With DFT-r2SCAN, we obtain for Niᵢ in θ-Al₂O₃ (C2/m) (in the lowest form on its migration path) (remark: not checked against measurements) a relaxation volume of the defect with charge 0 of 12.0 Å^3.
With DFT-HSE06, we obtain for the (Si_Hf–Si_Hf) defect complex in m-HfO₂ (in its lowest form at each charge) (remark: not checked against measurements) a charge-state +1 relaxation volume, Fermi level pinned to the valence band edge of -1.7 Å^3 and a charge-state +1 relaxation volume, Fermi level pinned to the conduction band edge of -1.6 Å^3.
Calculations on the (Sn_C–Mg_C) defect complex in C (Fd-3m) (in its lowest form at each charge) with DFT-r2SCAN yield a charge-state -1 relaxation volume, Fermi level pinned to the valence band edge of 24.5 Å^3, a charge-state -1 relaxation volume, Fermi level pinned to the conduction band edge of 23.7 Å^3, a biaxial strain coefficient of the defect formation energy ((001) plane, tensile positive), lowest value over all orientations, charge state -1, Fermi energy at the valence-band edge of -1304 meV/%, a largest (most positive) strain derivative of the formation energy among defect orientations, (001) biaxial tension, charge state -1, Fermi level at the valence band maximum of -1188 meV/%, a minimum ∂E_form/∂ε over orientations, uniaxial tension along [110] with lateral relaxation, charge state -1, Fermi level at E_v of -944 meV/% and a max ∂E_form/∂ε for [110] uniaxial stress, tension positive, maximum taken over orientations, charge state q = -1, ε_F = VBM of -343 meV/%.
Calculations on interstitial F in Ta4N5 (I4/m) (most stable site, F next to 6 N and 3 Ta) with DFT-r2SCAN (remark: rough, from a coarse k-mesh) yield a V_rel of 6.1 Å^3.
With DFT-r2SCAN, we obtain for the (V_Ga–Sn_Ga) defect complex in ZB GaAs (in its lowest form at each charge) a charge-state -2 relaxation volume, Fermi level pinned to the valence band edge of -4.8 Å^3, a charge-state -2 relaxation volume, Fermi level pinned to the conduction band edge of -40.2 Å^3, a biaxial strain coefficient of the defect formation energy ((001) plane, tensile positive), lowest value over all orientations, charge state -2, Fermi energy at the valence-band edge of 22 meV/%, a largest (most positive) strain derivative of the formation energy among defect orientations, (001) biaxial tension, charge state -2, Fermi level at the valence band maximum of 30 meV/%, a minimum ∂E_form/∂ε over orientations, uniaxial tension along [110] with lateral relaxation, charge state -2, Fermi level at E_v of 7 meV/% and a max ∂E_form/∂ε for [110] uniaxial stress, tension positive, maximum taken over orientations, charge state q = -2, ε_F = VBM of 17 meV/%.
With DFT-HSE06, we obtain for Mg_B in BN (F-43m) (in its lowest form at each charge) (remark: not checked against measurements) a relaxation volume of the defect with charge 0 of 9.9 Å^3, a biaxial strain coefficient of the formation energy, (001) plane, tensile strain positive, charge state q = 0 of -390 meV/%, a lowest slope of formation energy vs. tensile strain among defect orientations, uniaxial stress along [110], charge 0 of -214 meV/% and a strain derivative of the defect formation energy for uniaxial stress along [110] (tensile strain positive), charge state 0, maximum over defect orientations of -180 meV/%.
Calculations on interstitial Ga in CaF2 (Fm-3m) (in the lowest form on its migration path) with DFT-PBEsol (remark: a rival form or path lies close; not checked against measurements) yield a charge-state +1 relaxation volume, Fermi level pinned to the valence band edge of 20.3 Å^3 and a charge-state +1 relaxation volume, Fermi level pinned to the conduction band edge of 31.1 Å^3.
With DFT-PBEsol, we obtain for an interstitial vanadium atom in rutile SnO₂ (P4₂/mnm) (in the lowest form on its migration path) (remark: not checked against measurements) a charge-state +4 relaxation volume, Fermi level pinned to the valence band edge of 11.2 Å^3 and a charge-state +4 relaxation volume, Fermi level pinned to the conduction band edge of 45.6 Å^3.
With DD-r2SCAN, we obtain for the (Ta_Hf–Al_Hf) defect complex in ordered Hf₀.₅Zr₀.₅O₂ (Pc) (an ordered alloy, in its lowest form at each charge) (remark: not checked against measurements) a relaxation volume of the defect with charge 0 of -6.4 Å^3, a biaxial strain coefficient of the formation energy, (001) plane, tensile strain positive, charge state q = 0 of 104 meV/% and a slope of defect formation energy vs. axial tensile strain, uniaxial stress in the [100] direction, q = 0 of -12 meV/%.
Calculations on the (Mg_Si–Ga_Si) defect complex in 4H-SiC (in its lowest form at each charge) with DD-r2SCAN (remark: the spin is unsure; not checked against measurements) yield a charge-state -1 relaxation volume, Fermi level pinned to the valence band edge of 11.9 Å^3, a charge-state -1 relaxation volume, Fermi level pinned to the conduction band edge of 11.4 Å^3, a ∂E^f/∂ε_biax, (001) plane, tensile ε > 0, q = -1, E_F = VBM of -291 meV/%, a minimum ∂E_form/∂ε over orientations, uniaxial tension along [100] with lateral relaxation, charge state -1, Fermi level at E_v of -127 meV/% and a max ∂E_form/∂ε for [100] uniaxial stress, tension positive, maximum taken over orientations, charge state q = -1, ε_F = VBM of -109 meV/%.
With DD-r2SCAN, we obtain for the (Ti_Zr–Sr_Zr) defect complex in m-ZrO₂ (in its lowest form at each charge) (remark: not checked against measurements) a charge-state -2 relaxation volume, Fermi level pinned to the valence band edge of 12.4 Å^3, a charge-state -2 relaxation volume, Fermi level pinned to the conduction band edge of 11.8 Å^3, a ∂E^f/∂ε_biax, (001) plane, tensile ε > 0, q = -2, E_F = VBM of -158 meV/% and a formation energy change per unit tensile strain under [100] uniaxial stress, q = -2, E_F at the valence band maximum of -140 meV/%.
Calculations on Be on Zn's site next to a vacancy of Zn in zinc-blende ZnS (F-43m) (in the lowest form on its migration path) with DFT-HSE06 (remark: not checked against measurements) yield a charge-state -2 relaxation volume, Fermi level pinned to the valence band edge of -19.2 Å^3 and a charge-state -2 relaxation volume, Fermi level pinned to the conduction band edge of -39.5 Å^3.